Simulation summary

compound & space group & case & theory & remark & result \\
\hline
wurtzite GaN & - & vacancy–In complex (VGa–InGa), net spin 1 μB at charge -2 and 0 μB at charge -3 & r2SCAN & this method missed its lab check & (-2/-3) CTL above the VBM 1.78 eV; (-2/-3) CTL below the CBM 0.59 eV \\
Ni_ads on free-standing monolayer puckered GeSe & - & - & dielectric-dependent range-separated hybrid r²SCAN & the same atoms are lower as another defect; such values missed their lab check & (+1/0) CTL above the VBM 0.62 eV; (+1/0) CTL below the CBM 2.03 eV; charge-state transition energy E(+1/0) on the absolute vacuum scale -4.89 eV; (0/-1) CTL above the VBM 1.57 eV; (0/-1) CTL below the CBM 1.09 eV; charge-state transition energy E(0/-1) on the absolute vacuum scale -3.95 eV \\
ordered Ga0.75Al0.25P & P-43m & Mn atom occupying a Ga lattice site (MnGa), an ordered alloy & r²SCAN with HSE06 band edges & less sure for a partly filled d or f shell; this method missed its lab check & (+1/0) CTL above the VBM 0.24 eV; (+1/0) CTL below the CBM 2.04 eV; (0/-1) CTL above the VBM 0.67 eV; (0/-1) CTL below the CBM 1.61 eV \\
4H-SiC & - & Ga–Be complex (GaSi–BeSi), in its lowest form at each charge & DD-r²SCAN & the spin is unsure; not checked against measurements & (0/-1) CTL above the VBM 0.47 eV; pressure derivative of the (0/-1) level position above the valence-band maximum 3 meV/GPa; pressure coefficient of the (0/-1) transition level relative to the conduction band, as depth below the CBM 0 meV/GPa \\
α-Al2O3 & R-3c & interstitial Ta, net spin 1 μB at charge 0 and 2 μB at charge -1, in a metastable form at charge 0 & r2SCAN & one charge is never the lowest (negative U); the spin is unsure; this method missed its lab check & (0/-1) CTL above the VBM 6.56 eV; (0/-1) CTL below the CBM 0.59 eV \\
wurtzite AlN & - & Li–Li complex (LiAl–LiAl), in its lowest form at each charge & r2SCAN & the spin is unsure; the pair may not be bound; its two charges lie on unlike sites or axes; not checked against measurements & (-1/-2) CTL above the VBM 0.76 eV; pressure derivative of the (-1/-2) level position above the valence-band maximum -10 meV/GPa; pressure coefficient of the (-1/-2) transition level relative to the conduction band, as depth below the CBM 52 meV/GPa \\
rhombohedral AlLaO3 & R-3c & Si atom occupying an O lattice site (SiO) & r²SCAN with HSE06 band edges & r2SCAN misplaces the host's 4f levels; an unsure finite-size correction; a charge may not be stable; the host's gap may be too narrow & (+4/+3) CTL above the VBM 3.20 eV; (+4/+3) CTL below the CBM 2.12 eV \\
monoclinic Ga2O3 & - & vacancy–Mg complex (VGa–MgGa), on the Ga site with 4 O neighbours at a mean 1.84 Å and the Ga site with 6 O neighbours at a mean 2.00 Å, net spin 2 μB at charge -2 and 1 μB at charge -3, in a metastable form at charge -2 & DD-r²SCAN & the pair isn't bound at some charges; an unsure charge correction; its two charges lie on unlike sites & (-2/-3) CTL above the VBM 2.60 eV; (-2/-3) CTL below the CBM 2.94 eV \\